{"compound": "gaseous GaI2", "system": "name: gallium diiodide", "method": "binary-encounter-Bethe (BEB) theory on G0W0 levels//ωB97X-D3(BJ)", "remark": "not checked against measurements", "total cross section for ionization by electron impact at 10 eV [Å²]": 0.266, "total cross section for ionization by electron impact at 12 eV [Å²]": 2.02, "total cross section for ionization by electron impact at 15 eV [Å²]": 4.91, "total cross section for ionization by electron impact at 20 eV [Å²]": 8.54, "total cross section for ionization by electron impact at 30 eV [Å²]": 12.5, "total cross section for ionization by electron impact at 50 eV [Å²]": 14.5}